First-principles data

Crystal & Symmetry & Theory & Bulk modulus B$_0$ [GPa] \\
\hline
monoclinic Pt$_2$B & P2$_1$/c & r2SCAN & 244 \\